Computed values

Si (elemental silicon), C-In pair (CSi–InSi), charge -1, C3v symmetry, local vibrational mode: the highest of 2, 2-fold degenerate by DFT-r2SCAN → harmonic wavenumber 667 cm-1, harmonic wavenumber (64-site cell, one k-point) 664 cm-1, harmonic wavenumber (¹³C in place of ¹²C at the defect's C) 646 cm-1